First-principles data

ordered PbSi2.5Ge2.5 (P-1), 2/2 superlattice
functional: r2SCAN
E_f: 0.17 eV/atom

ordered KAl0.5In0.5Sb (P2/m), 2/2 superlattice
functional: PET-OMAD-S (machine-learned potential)
E_f: -0.32 eV/atom

Y4PdPtAl2 (Pmm2), 1 + 1 superlattice
functional: PBEsol
E_f: -0.72 eV/atom

YSiGe (P6/mmm), 1 + 1 superlattice
functional: LDA
E_f: -0.59 eV/atom

chalcopyrite CdSiAs2
functional: HSE06
E_f: -0.21 eV/atom
measured: formation enthalpy = -74.5 kJ/mol

Pd2AgHg (P4/mmm)
functional: MACE-MPA-0 (machine-learned potential)
E_f: -0.12 eV/atom

intermetallic Sc2NiPd (P4/mmm), 1/1 superlattice
functional: OFR2
remark: doubtful: it includes the strain energy of another functional's geometry
E_f: -0.68 eV/atom

intermetallic Mo2Fe3Co2Ni3 (Pm), 1/1 superlattice
functional: r2SCAN
remark: doubtful
E_f: 0.06 eV/atom

TaAsP (Cm)
functional: N12
E_f: -0.69 eV/atom

intermetallic SrAuBi (P63mc)
functional: HSE06
remark: doubtful: it includes the strain energy of another functional's geometry
E_f: -0.82 eV/atom

copper silver scandium sulfide (CuAgSc2S4) (I-4), 1/1 superlattice
functional: PBEsol
E_f: -1.13 eV/atom

intermetallic CdTiAl2 (P4/mmm)
functional: mBEEF
E_f: -0.27 eV/atom